Computed values

With DFT-PBEsol, we obtain for WV (#65) an electron-phonon coupling strength λ of 0.382 and a mean free path of electrons at 300 K of 9.239 nm.

With DFT-PBEsol, we obtain for CuAgO<sub>2</sub> (#47) an electron-phonon coupling strength λ of 0.655 and a mean free path of electrons at 300 K of 3.426 nm.